{"formula": "Li4Sc3US8", "sg": "R-3m", "xc": "r2SCAN", "site moments (Sc) [μB]": 0.09, "site moments (U) [μB]": 2.25}
{"formula": "NiCo2Mn3(PO4)6", "sg": "P1", "xc": "r2SCAN+U", "site moments (Ni) [μB]": -1.71}
{"formula": "CoNiIr", "sg": "C2/m", "xc": "r2SCAN", "site moments (Co) [μB]": 2.07, "site moments (Ni) [μB]": 0.82, "site moments (Ir) [μB]": 0.81}
{"formula": "LiCdZn2F8", "sg": "C2/m", "xc": "r2SCAN", "site moments (Cd) [μB]": 0.06, "site moments (Zn) [μB]": 0.14}
{"formula": "Y4Pd", "sg": "I-42d", "xc": "r2SCAN", "site moments (Y) [μB]": 0.14, "site moments (Pd) [μB]": 0.04}
{"formula": "Ag2AuF6", "sg": "P21/c", "xc": "r2SCAN", "site moments (Ag) [μB]": 0.31}
{"formula": "Ba3UTe7", "sg": "Imm2", "xc": "r2SCAN+rVV10", "site moments (U) [μB]": 2.14}
{"formula": "FePt2Zn", "sg": "P4/mmm", "xc": "r2SCAN", "site moments (Fe) [μB]": 3.35, "site moments (Pt) [μB]": 0.25}
{"formula": "AgCrUS4", "sg": "Imma", "xc": "r2SCAN", "site moments (Cr) [μB]": 2.83, "site moments (U) [μB]": 1.94}
{"formula": "C6H12CuN4OS2", "sg": "Cc", "xc": "r2SCAN+rVV10", "site moments (Cu) [μB]": 0.65}
{"formula": "Sc2Fe5C4", "sg": "Fmmm", "xc": "r2SCAN", "site moments (Sc) [μB]": -0.17}
{"formula": "CeY4N5", "sg": "I4/m", "xc": "r2SCAN", "site moments (Ce) [μB]": 0.38}